- reactant-side complex (gas-phase silylation, MoCl₄ + Si₂H₆ → Mo(SiH₃)Cl₃ + SiH₃Cl), S = 1: r2SCAN-D4//ωB97X-D3(BJ) (remark: not checked against measurements) H(298 K) − ΣH(free reactants, 298 K) -9.1 kJ/mol
- intermediate of the gas-phase ligand exchange Ir(acac)(CO)2 + BH3 → IrH(CO)2 + BH2OC(CH3)(CHC(CH3)(O)), singlet, with both the old and the new bonds; acac: acetylacetonate: PW6B95-D3(BJ)//ωB97X-D3(BJ) (remark: not checked against measurements) H(298 K) − ΣH(free reactants, 298 K) -62.8 kJ/mol
- precursor complex for the gas-phase TaCl₅ + SiH₂ → Ta(SiH₂Cl)Cl₄ insertion, spin singlet: r2SCAN-D4//ωB97X-D3(BJ) (remark: not checked against measurements) H(298 K) − ΣH(free reactants, 298 K) -119.2 kJ/mol
- the product complex of the gas-phase abstraction MoI4 + SiH3 → MoI3 + SiH3I, quartet: PBE0-D3(BJ)//ωB97X-D3(BJ) (remark: not checked against measurements) H(298 K) − ΣH(free reactants, 298 K) -117.7 kJ/mol
- exit-channel complex of the gas-phase NbI₅ + Si₂H₆ → Nb(SiH₃)I₄ + SiH₃I silylation, spin singlet: PBE0-D3(BJ)//ωB97X-D3(BJ) (remark: not checked against measurements) H(298 K) − ΣH(free reactants, 298 K) -15.5 kJ/mol
- the reactant complex of the gas-phase silylation RuF5 + Si2H6 → Ru(SiH3)F4 + SiH3F, quartet: r2SCAN-D4//ωB97X-D3(BJ) (remark: not checked against measurements) H(298 K) − ΣH(free reactants, 298 K) -85.5 kJ/mol
- the reactant complex of the gas-phase ligand exchange Mo(CH2CHCH2)Cp(CO)2 + AlH3 → MoH(CH2CHCH2)(CO)2 + AlH2Cp, singlet: ωB97M-V//ωB97X-D3(BJ) (remark: not checked against measurements) H(298 K) − ΣH(free reactants, 298 K) -57.0 kJ/mol
- the product complex of the gas-phase ligand exchange HfF4 + AlCl3 → HfClF3 + AlCl2F, singlet: PBE0-D3(BJ)//ωB97X-D3(BJ) (remark: not checked against measurements) H(298 K) − ΣH(free reactants, 298 K) -143.9 kJ/mol